Simulation summary

r²SCAN gives TaAu₂Cu in P4mm a density of states within about 0.2 eV of the Fermi energy of 0.590 states/eV per atom, a direction-averaged Drude plasma frequency of 5.971 eV, a basal-plane Drude plasma energy ħω_p of 6.598 eV, a c-axis Drude plasma frequency of 4.457 eV, a direction-averaged resistivity scaling figure of merit (ρ_0λ) of 9.115 10⁻¹⁶ Ω m² and a basal-plane resistivity scaling figure of merit (ρ_0λ) of 7.588 10⁻¹⁶ Ω m².
GGA-PBEsol gives PdAu₂InSb in P3m1 (on the lattice of PdNi2InSb) a density of states within about 0.2 eV of the Fermi energy of 0.256 states/eV per atom.